* (CH₃)₃CNH₂* on Si-terminated t-MoSi₂(112): rev-vdW-DF2 (remark: this method missed its lab check) adsorption energy, with more negative values meaning stronger binding -1.37 eV, formation energy referenced to gas-phase CH₄, NH₃ and H₂ 1.23 eV
* amorphous InGaZnO₄ generated with a cooling rate of 3 K/ps, Ga atom (bonded to 5 O; 3.75 Å from the defect) at interstitial H (charge -1; as a hydroxyl; nearest metals Ga at 2.2 Å, In at 2.5 Å, Zn at 2.6 Å, Ga at 2.7 Å and Ga at 2.8 Å): LAK on r2SCAN geometries (remark: such values missed their lab check; a learned potential made the glass; it may ionize in a larger cell; metals trap two of the electrons, and in HSE06 such forms are almost never as stable as charge +1; includes a lasting rearrangement of the glass) ⁷¹Ga quadrupolar coupling constant C_Q -15.6 MHz
* bare Mo(110), ordered monolayer of the thiol C11H22S (R-SH → RS* + ½ H2, R = undec-10-enyl), 4.77 molecules per nm², 1 per cell: BEEF-vdW on rev-vdW-DF2 geometries (remark: not checked against measurements) reaction energy per molecule relative to the uncoated surface and gas-phase molecules (negative = favorable) -2.84 eV, work function Φ of the uncoated substrate 4.79 eV
* a shorted capacitor of wurtzite Al0.67Sc0.33N (0001) between Al(111) electrodes, 8 cation planes thick, ordered alloy with zigzag chains of the rarer cation, fcc Al strained to fit the film, abrupt single-domain model, with 1 N removed and 1 O added for each outermost cation at its top interface: RPBE on r2SCAN+rVV10 geometries (remark: not checked against measurements; an electrode reconstructed; carriers spilled into the film in r2SCAN+rVV10, so barriers and fields reflect a pinned band edge, not the interface; such voltages were far off in lab checks, mostly with the wrong sign) V_bi at D = 0 (top electron barrier minus bottom) -0.78 V